DFT results

Task: estimate the PBEsol on r2SCAN+rVV10 geometries result for V_O at the 180° (110) DW in polar o-phase Hf0.5Zr0.5O2 (Pca2_1) (with the tetragonal pattern reversed and the polar layers in register, cations ordered in planes that alternate along c, charge +2, defect at (0.25, 0.75, 0.25) of the non-polar parent's cell, 3-fold O site, one defect per 74 Å² of wall, wall moving with oxygen crossing the cation plane) (remark: not checked against measurements; depends on the cell's width).
Answer: ΔE‡ for motion of the undefected domain wall, same area of wall 0.256 eV

Q: What does LAK on r2SCAN geometries give for an In atom (bonded to 5 O; 2.88 Å from the defect) at interstitial H (charge -1; as a hydroxyl; nearest metals Ga at 2.4 Å, Ga at 2.5 Å, Zn at 2.6 Å, Zn at 2.7 Å and In at 2.8 Å) in In-Ga-Zn oxide (amorphous, 1:3:2 metal atomic ratio) (remark: such values missed their lab check, which had only other elements; a learned potential made the glass; metals trap two of the electrons, and in HSE06 such forms are almost never as stable as charge +1)?
A: The indium-115 quadrupolar coupling C_Q is 80 MHz.

Q: What does harmonic transition-state theory on RPBE//rev-vdW-DF2 give for *SiCl(CH3)3 → *Si(CH3)3 + *Cl over W(110) (remark: the reactant is unbound in this method, so this means little)?
A: The log10(k_f/s⁻¹) at 200 °C is 4.8, the log10(k_f/s⁻¹) at 300 °C is 6.1 and the log10(k_f/s⁻¹) at 400 °C is 7.0.

Task: estimate the r2SCAN+rVV10 result for the reaction O-H* + Ru(EtCp)(dmpd) → O-Ru(EtCp)* + Hdmpd (Ru(EtCp)(dmpd) = (2,4-dimethylpentadienyl)(ethylcyclopentadienyl)ruthenium) at a full inhibitor layer of (dimethylamino)trimethylsilane (bound by SiMe3(NMe2) + H* → SiC3H9* + C2H7N; 2.8 per nm²), less one molecule per cell, on amorphous SiO2 surface bearing 4.1 OH groups per nm² (1.45 nm² of surface per supercell) (remark: one patch of a glass that a learned potential made; the slab has a lower form).
Answer: net Bader charge of the reacting O atom at the TS -1.43 e, net Bader charge of the reacting H atom at the TS 0.49 e, net Bader charge of the reacting Ru atom at the TS 0.81 e and net Bader charge of the reacting C atom at the TS -0.17 e

Q: What does transition-state theory on rev-vdW-DF2//r2SCAN+rVV10 give for the reaction O-H* + Ti(NMe2)4 → O-Ti(NMe2)3* + HNMe2 (Ti(NMe2)4 = tetrakis(dimethylamido)titanium) at a full inhibitor layer of bis(dimethylamino)dimethylsilane (bound by SiMe2(NMe2)2 + H* → SiC4H12N* + C2H7N; 2.0 per nm²), less one molecule per cell, on amorphous TiO2 surface bearing 4.1 OH groups per nm² (surface cell area 1.46 nm², p = 10 Pa) (remark: not checked against measurements; an unconfirmed saddle; one patch of a glass that a learned potential made; with estimated vibrations)?
A: The Arrhenius activation energy E_a with the adsorbed state as initial state, T = 250 °C is 0.69 eV, the log10 of the surface reaction rate constant relative to the adsorbed state, k in s⁻¹, T = 250 °C is 6.5, the log10 of the reverse rate constant in s⁻¹ at 250 °C is 3.2 and the log10 of the reactive sticking coefficient at 250 °C is -7.9.

Task: estimate the ωB97M-V//ωB97X-D3(BJ) result for gaseous GaOI (name: iodooxogallium) (remark: not checked against measurements).
Answer: vertical ionisation energy (VIE) 9.75 eV, adiabatic ionisation potential (AIP) 9.52 eV and adiabatic electron affinity 1.95 eV

Task: estimate the rev-vdW-DF2 result for EtCp adsorbed on Ir(211).
Answer: closest C(ads)–Ir(surf) contact 2.16 Å and maximum C-C bond length within the adsorbate 1.53 Å

Q: What does DD-r2SCAN give for F on O's site next to a vacancy of N in Si2N2O (Cmc21) (in its lowest form at each charge) (remark: the supercell may bias an open shell's anisotropy; not checked against measurements)?
A: The min eig(P_ij), elastic dipole tensor, q = -1, E_F − E_VBM = 0 (positive for expansion) is -16.8 eV, the second-largest principal value of the elastic dipole tensor P_ij at q = -1 with the Fermi level at the valence band edge (positive sign for expansion) is -1.1 eV and the maximum eigenvalue of the elastic dipole tensor P_ij for q = -1 and E_F = E_VBM (positive = expansive) is 5.2 eV.

Task: estimate the r2SCAN+rVV10 result for B-doped wurtzite Al0.75Sc0.25N with B on 2.08% of cation sites (fully relaxed, one Al35Sc12BN48 SQS, uniform switching through the layered hexagonal (P6_3/mmc) structure) (remark: this method missed its lab check; real films switch at far lower fields).
Answer: intrinsic coercive field for forward switching, from the steepest slope of the energy path 17.5 MV/cm and intrinsic coercive field from max. dE/dP along the path, backward switching 17.2 MV/cm

Q: What does DD-PBE0 on r2SCAN geometries give for Ru interstitial in a-LaAlO3 (net charge 0, mean of the cells) (remark: not checked against measurements; a learned potential made the glass)?
A: The overall barrier to travel 10 Å from the most stable position is 2.32 eV.

Task: estimate the r2SCAN-D4/SMD//B3LYP-D4 with 12 explicit outer waters result for the formation of [TaOF2(OH)3]²⁻(aq) and H⁺(aq) from [TaF2(OH)4]⁻(aq) (remark: the same calculation in ωB97M-V/SMD missed its lab check; the method's mean absolute error on like measurements is 2.6 log units).
Answer: pKa (25 °C) 4.7

Q: What does harmonic transition-state theory on rev-vdW-DF2 give for Mo(NH)Cl4_ads → MoCl4_ads + NH_ads on Mo2N(001) (β phase, Mo/N surface termination) (remark: this method missed its lab check on barriers)?
A: The log10(k_f/s⁻¹) at 200 °C is 2.1, the log10(k_f/s⁻¹) at 300 °C is 4.1, the log10(k_f/s⁻¹) at 400 °C is 5.6 and the log10 of the site-normalized backward rate constant in s⁻¹ at unit coverages, 300 °C is -0.8.

Task: estimate the r2SCAN result for cleavage along the (10-11) plane of N4 Si3 (P63/m, No. 176) (β-Si3N4-type structure, cut between atomic planes 0.26 Å apart, with N outermost on both sides).
Answer: broken-bond density 11.0 per nm² and longitudinal elastic constant normal to the plane 504 GPa

Q: What does harmonic transition-state theory on r2SCAN+rVV10//rev-vdW-DF2 give for the reaction SiH3SiH* → SiH3* + SiH* on Si-terminated NiSi2(111) (remark: the same calculation in rev-vdW-DF2 missed its lab check on barriers)?
A: The log10(k_f/s⁻¹) at 200 °C is 9.7, the log10(k_f/s⁻¹) at 300 °C is 10.2, the log10(k_f/s⁻¹) at 400 °C is 10.6 and the log10 of the site-normalized backward rate constant in s⁻¹ at unit coverages, 300 °C is 7.2.

Q: What does PBEsol give for Ta2Co (I4/mcm) (r2SCAN structure)?
A: The ballistic conductance per unit area across the (001) plane is 0.599 ×10¹⁵ S/m², the ballistic conductance per unit area across the (100) plane is 0.593 ×10¹⁵ S/m², the ballistic conductance per unit area across the (110) plane is 0.593 ×10¹⁵ S/m², the ballistic conductance per unit area across the (101) plane is 0.604 ×10¹⁵ S/m² and the ballistic conductance per unit area across the (111) plane is 0.616 ×10¹⁵ S/m².

Q: What does ωB97M-V/C-PCM//B3LYP-D4 give for the aqueous oxidation of the Si-H bond of Si(OSiH3)3-H (a cluster model of silicon's native oxide) by peracetic acid (multistep oxidation in 1 M etchant with 3 extra explicit solvent waters) (remark: this method missed its lab check; the change with temperature is unreliable)?
A: The log10 of the Eyring rate constant per bond (s⁻¹) at 80 °C and 1 M etchant is -7.0.